Computed values

Ti<sub>2</sub>FeIr<sub>2</sub>AuAl<sub>2</sub> in P-4m2, No. 115 by r²SCAN → field gradient Vzz (Au) 5.41 ×10²¹ V/m², field gradient's asymmetry (Au) 0.00, quadrupole coupling size (Au) 71.6 MHz, highest NQR line (Au) 35.8 MHz
Ba<sub>4</sub>AuSb<sub>2</sub> in R-3m, No. 166 by r2SCAN+rVV10 → field gradient Vzz (Au) -2.21 ×10²¹ V/m², field gradient's asymmetry (Au) 0.00, quadrupole coupling size (Au) 29.3 MHz, highest NQR line (Au) 14.6 MHz
Ca<sub>2</sub>Au<sub>2</sub>In<sub>3</sub> in C2/m, No. 12 by r²SCAN → field gradient Vzz (Au) -6.89 ×10²¹ V/m², field gradient's asymmetry (Au) 0.98
RbHgSiTe<sub>3</sub> in C2/m, No. 12 by r2SCAN+rVV10 → field gradient Vzz (Hg) -46.6 ×10²¹ V/m², field gradient's asymmetry (Hg) 0.21
TaNbIrPt in Pmmm, No. 47 by r²SCAN → field gradient Vzz (Pt) -5.97 ×10²¹ V/m², field gradient's asymmetry (Pt) 0.11
Sc7IrBr12 in R-3 by r2SCAN+rVV10 → field gradient Vzz (Ir) -9.58 ×10²¹ V/m², field gradient's asymmetry (Ir) 0.00, quadrupole coupling size (Ir) 189 MHz, highest NQR line (Ir) 94.5 MHz
PtCu<sub>2</sub>Zn<sub>4</sub> in I4/mmm, No. 139 by r²SCAN → field gradient Vzz (Pt) 2.88 ×10²¹ V/m², field gradient's asymmetry (Pt) 0.00
BaIr<sub>2</sub>GaP in I4mm, No. 107 by r²SCAN → field gradient Vzz (Ir) 14.4 ×10²¹ V/m², field gradient's asymmetry (Ir) 0.51
Zr<sub>3</sub>IrAl<sub>3</sub> in Cmcm, No. 63 by r²SCAN → field gradient Vzz (Ir) 20.9 ×10²¹ V/m², field gradient's asymmetry (Ir) 0.87, quadrupole coupling size (Ir) 413 MHz, highest NQR line (Ir) 231 MHz
SrPtAl<sub>3</sub> in Pnma, No. 62 by r²SCAN → field gradient Vzz (Pt) -7.93 ×10²¹ V/m², field gradient's asymmetry (Pt) 0.64
Zr<sub>2</sub>MnIr in P4/mmm, No. 123 by r²SCAN → field gradient Vzz (Ir) -8.06 ×10²¹ V/m², field gradient's asymmetry (Ir) 0.00, quadrupole coupling size (Ir) 159 MHz, highest NQR line (Ir) 79.5 MHz
CaPtAu3 in Cmcm by r²SCAN → field gradient Vzz (Pt) -20.7 ×10²¹ V/m², field gradient's asymmetry (Pt) 0.83
YRuPtGe<sub>2</sub> in I-4m2, No. 119 by r²SCAN → field gradient Vzz (Pt) 3.51 ×10²¹ V/m², field gradient's asymmetry (Pt) 0.00
Y<sub>11</sub>Ir<sub>4</sub>Zn<sub>9</sub> in Cmmm, No. 65 by r²SCAN → field gradient Vzz (Ir) 19.3 ×10²¹ V/m², field gradient's asymmetry (Ir) 0.62, quadrupole coupling size (Ir) 381 MHz, highest NQR line (Ir) 202 MHz
pyrite-type Ir<sub>3</sub>Te<sub>8</sub> in R-3, No. 148 by r2SCAN+rVV10 → field gradient Vzz (Ir) 11.7 ×10²¹ V/m², field gradient's asymmetry (Ir) 0.75, quadrupole coupling size (Ir) 231 MHz, highest NQR line (Ir) 126 MHz
TaRhIrPd in Pmmm, No. 47 by r²SCAN → field gradient Vzz (Ir) 8.00 ×10²¹ V/m², field gradient's asymmetry (Ir) 0.84, quadrupole coupling size (Ir) 158 MHz, highest NQR line (Ir) 87.7 MHz, field gradient's asymmetry (Pd) 0.06
ScTiPt<sub>2</sub>Cu<sub>2</sub>Al<sub>2</sub> in P-4m2, No. 115 by r²SCAN → field gradient Vzz (Pt) 2.40 ×10²¹ V/m², field gradient's asymmetry (Pt) 0.22, field gradient Vzz (Cu) -0.55 ×10²¹ V/m²
La<sub>3</sub>Co in Cmcm, No. 63 by r²SCAN → field gradient Vzz (Co) -4.95 ×10²¹ V/m², field gradient's asymmetry (Co) 0.62, quadrupole coupling size (Co) 50.3 MHz, highest NQR line (Co) 10.3 MHz
Bi<sub>2</sub>PtIrO<sub>8</sub> in P2/m, No. 10 by r²SCAN → field gradient Vzz (Ir) 12.6 ×10²¹ V/m², field gradient's asymmetry (Ir) 0.20
RbTlIrF6 in P-31c by r²SCAN → field gradient Vzz (Ir) -44.8 ×10²¹ V/m², field gradient's asymmetry (Ir) 0.31, quadrupole coupling size (Ir) 884 MHz, highest NQR line (Ir) 449 MHz
Y<sub>4</sub>Pt<sub>3</sub> in R-3, No. 148 by r²SCAN → field gradient Vzz (Pt) 21.2 ×10²¹ V/m², field gradient's asymmetry (Pt) 0.97
SrPt<sub>2</sub>B in P6<sub>2</sub>22, No. 180 by r²SCAN → field gradient Vzz (Pt) 25.8 ×10²¹ V/m², field gradient's asymmetry (Pt) 0.96
BaAuSbTe<sub>3</sub> in P2<sub>1</sub>/m, No. 11 by r2SCAN+rVV10 → field gradient Vzz (Au) 5.59 ×10²¹ V/m², field gradient's asymmetry (Au) 0.93
MoFeRhPt in I-4m2, No. 119 by r²SCAN → field gradient Vzz (Mo) 1.69 ×10²¹ V/m², quadrupole coupling size (Mo) 0.900 MHz, highest NQR line (Mo) 0.270 MHz
GdIr<sub>4</sub>B<sub>4</sub> in P4<sub>2</sub>/n, No. 86 by r²SCAN → field gradient Vzz (Ir) 11.4 ×10²¹ V/m², field gradient's asymmetry (Ir) 0.95
Zr<sub>2</sub>PdPtCu<sub>2</sub>Al<sub>2</sub> in P-4m2, No. 115 by r²SCAN → field gradient Vzz (Pt) -0.50 ×10²¹ V/m², field gradient's asymmetry (Pt) 0.00
YIr4B4 in P42/n by r²SCAN → field gradient Vzz (Ir) 11.8 ×10²¹ V/m², field gradient's asymmetry (Ir) 0.82, quadrupole coupling size (Ir) 233 MHz, highest NQR line (Ir) 129 MHz
EuPt<sub>2</sub> in Fd-3m, No. 227 by r²SCAN → field gradient Vzz (Pt) -24.4 ×10²¹ V/m², field gradient's asymmetry (Pt) 0.00
SrMgIrGe2 in I-4m2 by r²SCAN → field gradient Vzz (Ir) -2.14 ×10²¹ V/m², field gradient's asymmetry (Ir) 0.00, quadrupole coupling size (Ir) 42.2 MHz, highest NQR line (Ir) 21.1 MHz
V<sub>3</sub>PtBe<sub>8</sub> in P3m1, No. 156 by r²SCAN → field gradient Vzz (Pt) 0.09 ×10²¹ V/m², field gradient's asymmetry (Pt) 0.00
K3OsH7 in Fmm2 by r²SCAN → field gradient Vzz (Os) -14.0 ×10²¹ V/m², field gradient's asymmetry (Os) 0.11, quadrupole coupling size (Os) 292 MHz, highest NQR line (Os) 146 MHz
IrIn<sub>5</sub> in Pmma, No. 51 by r²SCAN → field gradient Vzz (Ir) -7.40 ×10²¹ V/m², field gradient's asymmetry (Ir) 0.61, quadrupole coupling size (Ir) 146 MHz, highest NQR line (Ir) 77.4 MHz